First-principles data

Task: estimate the B3LYP-D4/C-PCM result for the aqueous cleavage of the Si-N bond of Si(NH2)3-NHSiF3 (a cluster model of silicon nitride) by OH⁻ (3 further explicit waters, etchant at 1 mol/L, associative path) (remark: this method missed its lab check; ωB97M-V's Si-N barriers are far below those from measured etch rates).
Answer: Gibbs energy rise at 25 °C (between the two points that set ωB97M-V's barrier) 74.7 kJ/mol

Q: What does B3LYP-D4/C-PCM give for the aqueous cleavage of the Si-O bond of Si(CH3)2(OH)-OSiH3 (a cluster model of a low-k organosilicate) by HF2⁻ (3 further explicit waters, etchant at 1 mol/L, associative path) (remark: this method missed its lab check)?
A: The Gibbs energy rise at 25 °C (between the two points that set ωB97M-V's barrier) is 79.4 kJ/mol.

Q: What does B3LYP-D4/C-PCM give for the aqueous cleavage of the Zr-O bond of Zr(OH)2F-OZr(OH)3 (a cluster model of ZrO2) by water (3 further explicit waters, in pure water, hydrolysis) (remark: this method missed its lab check; the metal has fewer neighbors than in many solids, so may react far more easily than its film; the metal may hold too few waters; ωB97M-V's barriers on metals are below measured ones; forms with a further bridge, which can be much lower, were left out)?
A: The Gibbs energy rise at 25 °C (between the two points that set ωB97M-V's barrier) is 53.0 kJ/mol.

Task: estimate the B3LYP-D4/C-PCM result for the splitting of Ga(OH)2(H2O)-NHGa(OH)2(H2O) (model cluster for GaN) at its Ga–N bond by aqueous HF with two etchant molecules taking part (explicit solvation by 3 extra waters, 1 molar etchant in preassociated form, bond from metal to entering group formed first) (remark: this method missed its lab check; rough, as its top isn't a saddle; the metal has fewer neighbors than in many solids, so may react far more easily than its film; the metal may hold too few waters; ωB97M-V's barriers on metals are below measured ones; forms with a further bridge, which can be much lower, were left out).
Answer: Gibbs energy rise at 25 °C (between the two points that set ωB97M-V's barrier) 61.7 kJ/mol

Task: estimate the B3LYP-D4/C-PCM result for Si-Br bond cleavage in SiH2(SiH3)-Br (cluster model of halogen-etched Si) by aqueous OH⁻ (direct mechanism with no adduct intermediate, 3 additional explicit waters, etchant concentration 1 mol/L) (remark: this method missed its lab check; rough, as its top isn't a saddle).
Answer: Gibbs energy rise at 25 °C (between the two points that set ωB97M-V's barrier) 35.1 kJ/mol

Task: estimate the B3LYP-D4/C-PCM result for the aqueous cleavage of the Si-O bond of Si(OCH3)2(CH2OC(O)(C(CH3)(=CH2)))-OCH3 by OH⁻ (extra explicit waters: 3, etchant: 1 M, mechanism: associative) (remark: this method missed its lab check).
Answer: Gibbs energy rise at 25 °C (between the two points that set ωB97M-V's barrier) 60.8 kJ/mol

Task: estimate the B3LYP-D4/C-PCM result for H3O⁺-mediated Ge–O bond hydrolysis in GeCl3–OGeH3 (GeO2 cluster model) in aqueous solution (extra explicit waters: 3, etchant: 1 M, mechanism: associative) (remark: this method missed its lab check).
Answer: Gibbs energy rise at 25 °C (between the two points that set ωB97M-V's barrier) 69.5 kJ/mol

Task: estimate the B3LYP-D4/C-PCM result for the aqueous cleavage of the Si-N bond of Si(SiH3)(NH2)2-NHSiH3 (a cluster model of silicon-rich nitride) by water (3 further explicit waters, in pure water, associative path) (remark: this method missed its lab check; ωB97M-V's Si-N barriers are far below those from measured etch rates).
Answer: Gibbs energy rise at 25 °C (between the two points that set ωB97M-V's barrier) 70.3 kJ/mol

Task: estimate the B3LYP-D4/C-PCM result for the aqueous cleavage of the Si-N bond of Si(NH2)3-NHSi(NH2)3 (a cluster model of silicon nitride) by acid hydrolysis with H3O⁺ (3 further explicit waters, etchant at 1 mol/L, associative path) (remark: this method missed its lab check; probably overstates the barrier, as another protonated group would leave first; another path, with a much lower barrier, may be taken instead; ωB97M-V's Si-N barriers are far below those from measured etch rates).
Answer: Gibbs energy rise at 25 °C (between the two points that set ωB97M-V's barrier) 49.6 kJ/mol

Q: What does B3LYP-D4/C-PCM give for H2O2-mediated oxidation of the Si–Si bond of SiH(GeH3)2-SiH3 (a molecular model of SiGe) in water (one-step oxidation pathway at c_etchant = 1 M, model with 3 additional explicit H₂O) (remark: this method missed its lab check)?
A: The Gibbs energy rise at 25 °C (between the two points that set ωB97M-V's barrier) is 132.7 kJ/mol.

Task: estimate the B3LYP-D4/C-PCM result for the aqueous cleavage of the Ti-N bond of Ti(OOH)(OH)2-NHTi(OH)3 (a cluster model of titanium nitride in peroxide) by H3PO4 (3 further explicit waters, etchant at 1 mol/L, a path on which the metal first binds the new group) (remark: this method missed its lab check; the metal has fewer neighbors than in many solids, so may react far more easily than its film; the metal may hold too few waters; ωB97M-V's barriers on metals are below measured ones; forms with a further bridge, which can be much lower, were left out).
Answer: Gibbs energy rise at 25 °C (between the two points that set ωB97M-V's barrier) 22.4 kJ/mol

Q: What does B3LYP-D4/C-PCM give for the aqueous cleavage of the Si-H bond of Si(AsH2)(SiH3)(OH)-H (a cluster model of silicon with arsenic) by OH⁻ (extra explicit waters: 3, etchant: 1 M, mechanism: associative) (remark: this method missed its lab check)?
A: The Gibbs energy rise at 25 °C (between the two points that set ωB97M-V's barrier) is 77.1 kJ/mol.

Task: estimate the B3LYP-D4/C-PCM result for F⁻-induced Si–N bond scission in Si(OH)3-NHSiF3 (a cluster representing silicon nitride) in water (extra explicit waters: 3, etchant: 1 M, mechanism: associative) (remark: this method missed its lab check; ωB97M-V's Si-N barriers are far below those from measured etch rates).
Answer: Gibbs energy rise at 25 °C (between the two points that set ωB97M-V's barrier) 74.7 kJ/mol

Task: estimate the B3LYP-D4/C-PCM result for the aqueous cleavage of the Si-Si bond of SiH2F-SiH3 (a cluster model of silicon) by OH⁻ (3 further explicit waters, etchant at 1 mol/L, associative path) (remark: this method missed its lab check; rough, as its top isn't a saddle).
Answer: Gibbs energy rise at 25 °C (between the two points that set ωB97M-V's barrier) 40.0 kJ/mol

Q: What does B3LYP-D4/C-PCM give for B-O bond breaking by H3PO4(aq) in B2O3 modeled as a B(OH)2-OB(OH)2 cluster (extra explicit waters: 3, etchant: 1 M, mechanism: associative) (remark: this method missed its lab check)?
A: The Gibbs energy rise at 25 °C (between the two points that set ωB97M-V's barrier) is 44.7 kJ/mol.

Task: estimate the B3LYP-D4/C-PCM result for the aqueous cleavage of the Si-N bond of Si(OH)3-NH2 (a cluster model of silicon nitride) by NH2O⁻ (3 further explicit waters, etchant at 1 mol/L, associative path) (remark: this method missed its lab check; ωB97M-V's Si-N barriers are far below those from measured etch rates).
Answer: Gibbs energy rise at 25 °C (between the two points that set ωB97M-V's barrier) 56.9 kJ/mol

Q: What does B3LYP-D4/C-PCM give for the Sn-O bond-breaking step in wet etching of SnO2 (modeled by the Sn(OH)2F-OSn(OH)3 cluster) by liquid water (hydrolysis in pure water, 3 additional explicit water molecules) (remark: this method missed its lab check; the metal has fewer neighbors than in many solids, so may react far more easily than its film; the metal may hold too few waters; ωB97M-V's barriers on metals are below measured ones; forms with a further bridge, which can be much lower, were left out)?
A: The Gibbs energy rise at 25 °C (between the two points that set ωB97M-V's barrier) is 41.6 kJ/mol.

Task: estimate the B3LYP-D4/C-PCM result for Sc-N bond breaking by HF(aq) in ScN modeled as a Sc(OH)2(H2O)-NHSc(OH)2(H2O) cluster (pathway with the entering group first bound to the metal, at 1 M etchant with 3 more explicit waters) (remark: this method missed its lab check; the metal has fewer neighbors than in many solids, so may react far more easily than its film; the metal may hold too few waters; ωB97M-V's barriers on metals are below measured ones; forms with a further bridge, which can be much lower, were left out).
Answer: Gibbs energy rise at 25 °C (between the two points that set ωB97M-V's barrier) 60.7 kJ/mol

Task: estimate the B3LYP-D4/C-PCM result for the aqueous cleavage of the Si-H bond of SiH-H on an edge of a ten-atom cage cut from silicon and capped with H, as on a (100) face (a cluster model of silicon) by HF (3 further explicit waters, etchant at 1 mol/L, associative path) (remark: this method missed its lab check).
Answer: Gibbs energy rise at 25 °C (between the two points that set ωB97M-V's barrier) 99.8 kJ/mol

Q: What does B3LYP-D4/C-PCM give for the aqueous cleavage of the Si-Si bond of Si(OH)3-SiH3 (a cluster model of silicon) by HF (1 further explicit water, etchant at 1 mol/L, associative path) (remark: this method missed its lab check)?
A: The Gibbs energy rise at 25 °C (between the two points that set ωB97M-V's barrier) is 120.7 kJ/mol.

Q: What does B3LYP-D4/C-PCM give for the aqueous cleavage of the Si-O bond of Si(CH3)3-OSi(OH)3 (a cluster model of a silylated oxide or low-k film) by NH3 (direct mechanism with no adduct intermediate, 3 additional explicit waters, etchant concentration 1 mol/L) (remark: this method missed its lab check)?
A: The Gibbs energy rise at 25 °C (between the two points that set ωB97M-V's barrier) is 104.5 kJ/mol.

Q: What does B3LYP-D4/C-PCM give for the aqueous cleavage of the Si-O bond of SiF3-OSi(OH)3 (a cluster model of SiO2) by H2SO4 (3 further explicit waters, etchant at 1 mol/L, its parts already together, associative path) (remark: this method missed its lab check)?
A: The Gibbs energy rise at 25 °C (between the two points that set ωB97M-V's barrier) is 49.2 kJ/mol.

Task: estimate the B3LYP-D4/C-PCM result for the aqueous cleavage of the Si-Cl bond of Si(OSiH3)(OH)2-Cl (a cluster model of SiO2 with leftover Cl) by acid hydrolysis with H3O⁺ (extra explicit waters: 3, etchant: 1 M, mechanism: associative) (remark: this method missed its lab check; probably too high, as the hydronium must stay beside the bond).
Answer: Gibbs energy rise at 25 °C (between the two points that set ωB97M-V's barrier) 64.3 kJ/mol

Q: What does B3LYP-D4/C-PCM give for Ge–H bond oxidation by peracetic acid (PAA) in water for the Ge(SiH3)3-H cluster model of SiGe (one-step oxidation pathway at c_etchant = 1 M, model with 3 additional explicit H₂O) (remark: this method missed its lab check; B3LYP-D4 and ωB97M-V disagree, so the saddle may be misplaced; ωB97M-V's barriers for Ge and SiGe are far above those from measured etch rates)?
A: The Gibbs energy rise at 25 °C (between the two points that set ωB97M-V's barrier) is 89.0 kJ/mol.

Task: estimate the B3LYP-D4/C-PCM result for the aqueous reaction PH(O)(OCH2CH3)-OCH2CH3 + OH⁻ (P–O bond scission) (extra explicit waters: 3, etchant: 1 M, mechanism: associative) (remark: this method missed its lab check).
Answer: Gibbs energy rise at 25 °C (between the two points that set ωB97M-V's barrier) 75.9 kJ/mol

Task: estimate the B3LYP-D4/C-PCM result for the aqueous cleavage of the Si-Si bond of SiH2(OH)-SiH2CH3 (a cluster model of carbon-doped silicon) by OH⁻ (extra explicit waters: 3, etchant: 1 M, mechanism: associative) (remark: this method missed its lab check).
Answer: Gibbs energy rise at 25 °C (between the two points that set ωB97M-V's barrier) 84.2 kJ/mol

Task: estimate the B3LYP-D4/C-PCM result for the aqueous cleavage of the Si-N bond of Si(OH)3-NHSiH3 (a cluster model of silicon nitride) by water (3 further explicit waters, in pure water, associative path) (remark: this method missed its lab check; ωB97M-V's Si-N barriers are far below those from measured etch rates).
Answer: Gibbs energy rise at 25 °C (between the two points that set ωB97M-V's barrier) 90.9 kJ/mol

Task: estimate the B3LYP-D4/C-PCM result for aqueous-phase Si–C scission by OH⁻ in the Si(OH)3-CH2SiH3 cluster model of SiC or SiCO (no further explicit waters, etchant at 1 mol/L, associative path) (remark: this method missed its lab check; with so few waters the separated reactants lie too high, so the etchant seems too reactive).
Answer: Gibbs energy rise at 25 °C (between the two points that set ωB97M-V's barrier) 112.0 kJ/mol

Task: estimate the B3LYP-D4/C-PCM result for the aqueous cleavage of the Ge-Si bond of Ge(SiH3)(OH)2-SiH3 (a cluster model of SiGe) by F⁻ (2 further explicit waters, etchant at 1 mol/L, associative path) (remark: this method missed its lab check; ωB97M-V's barriers for Ge and SiGe are far above those from measured etch rates).
Answer: Gibbs energy rise at 25 °C (between the two points that set ωB97M-V's barrier) 116.9 kJ/mol

Task: estimate the B3LYP-D4/C-PCM result for silicon–hydrogen bond scission in Si(OH)2F-H on reaction with OH⁻ under aqueous conditions (extra explicit waters: 3, etchant: 1 M, mechanism: associative) (remark: this method missed its lab check).
Answer: Gibbs energy rise at 25 °C (between the two points that set ωB97M-V's barrier) 49.7 kJ/mol

Task: estimate the B3LYP-D4/C-PCM result for the Ge–Si oxidation reaction between HO2⁻ and the GeH2(SiH3)–SiH3 molecular cluster model of SiGe in aqueous solution (multistep oxidation pathway, [etchant] = 1 M, without additional explicit water) (remark: this method missed its lab check; with so few waters the separated reactants lie too high, so the etchant seems too reactive; ωB97M-V's barriers for Ge and SiGe are far above those from measured etch rates).
Answer: Gibbs energy rise at 25 °C (between the two points that set ωB97M-V's barrier) 21.4 kJ/mol

Q: What does B3LYP-D4/C-PCM give for HF-mediated Si–N bond cleavage in the Si(NHSiH3)2F-NHSiH3 cluster model of SiN_x in water (extra explicit waters: 3, etchant: 1 M, mechanism: associative) (remark: this method missed its lab check; ωB97M-V's Si-N barriers are far below those from measured etch rates)?
A: The Gibbs energy rise at 25 °C (between the two points that set ωB97M-V's barrier) is 56.7 kJ/mol.